| Formula | System | Method | Remark | Result |
|---|---|---|---|---|
| amorphous In-Ga-O with In:Ga = 1:1 | O atom (bonded to 2 In and 1 Ga; 2.35 Å from the defect) at an O vacancy (charge 0; the missing O was bonded to 1 In and 3 Ga; nearest metals In at 1.5 Å, Ga at 1.6 Å, Ga at 2.7 Å, Ga at 2.7 Å and Ga at 3.1 Å) | r²SCAN | such values missed their lab check; a learned potential made the glass; includes a lasting rearrangement of the glass | NQCC C_Q for ¹⁷O 6.09 MHz; EFG asymmetry parameter η 0.81 |
| amorphous In-Ga-O with In:Ga = 1:2 | O atom (bonded to 2 In and 1 Ga at 1.83 to 2.13 Å), pristine, quenched model 1 | r²SCAN | such values missed their lab check; a learned potential made the glass | NQCC C_Q for ¹⁷O 5.88 MHz; EFG asymmetry parameter η 0.29 |
| amorphous Ga-Zn-O with Ga:Zn = 5:1 | O atom (bonded to 3 Ga; 3.94 Å from the defect) at an O vacancy holding one H (charge +1; as H on metal; the missing O was bonded to 3 Ga; nearest metals Ga at 1.7 Å, Ga at 1.8 Å, Ga at 2.2 Å, Ga at 3.5 Å and Ga at 3.5 Å) | HSE06 on r²SCAN geometries | such values missed their lab check; a learned potential made the glass | NQCC C_Q for ¹⁷O 5.07 MHz |
| InGaZnO₄ in a low-density amorphous state at 5.24 g/cm³ | O atom (bonded to 2 In and 2 Ga; to 1 In and 2 Ga without the defect; 2.70 Å from the defect) at an O vacancy holding one H (charge -1; as H on metal; the missing O was bonded to 2 Ga and 1 Zn; nearest metals Zn at 1.5 Å, Ga at 1.7 Å, Ga at 2.1 Å, In at 3.3 Å and In at 3.8 Å) | r²SCAN | such values missed their lab check; a learned potential made the glass; metals trap two of the electrons, and in HSE06 such forms are almost never as stable as charge +1 | NQCC C_Q for ¹⁷O -2.94 MHz; EFG asymmetry parameter η 0.49 |
| amorphous phase of In-Ga-Zn-O with 1:4:1 cation stoichiometry | O atom (bonded to 2 Ga and 1 Zn; 2.72 Å from the defect) at interstitial H (charge -1; as H on metal; nearest metals Ga at 1.6 Å, Ga at 2.9 Å, Ga at 3.1 Å, In at 3.2 Å and In at 3.2 Å) | r²SCAN | such values missed their lab check; a learned potential made the glass; usually not the lowest form at this charge; includes a lasting rearrangement of the glass | NQCC C_Q for ¹⁷O 4.37 MHz; EFG asymmetry parameter η 0.73 |
| amorphous phase of In-Ga-Zn-O with 4:1:1 cation stoichiometry | O atom (bonded to 4 In; 2.87 Å from the defect) at interstitial H (charge -1; as a hydroxyl; nearest metals Ga at 2.3 Å, In at 2.4 Å, In at 2.6 Å, Zn at 2.7 Å and In at 2.7 Å) | r²SCAN | such values missed their lab check; a learned potential made the glass; metals trap two of the electrons, and in HSE06 such forms are almost never as stable as charge +1 | NQCC C_Q for ¹⁷O 2.26 MHz; EFG asymmetry parameter η 0.45 |
| amorphous phase of In-Ga-Zn-O with 1:3:2 cation stoichiometry | O atom (bonded to 1 In, 1 Ga and 1 Zn at 1.81 to 2.11 Å) (the lower in coupling of 2 such), pristine, quenched model 7 | r²SCAN with semicore states | such values missed their lab check; a learned potential made the glass | NQCC C_Q for ¹⁷O 5.30 MHz |
| amorphous In-Ga-O with In:Ga = 3:1 | O atom (bonded to 4 In at 2.06 to 2.33 Å), pristine, quenched model 2 | LAK on r²SCAN geometries | such values missed their lab check; a learned potential made the glass | NQCC C_Q for ¹⁷O -2.71 MHz |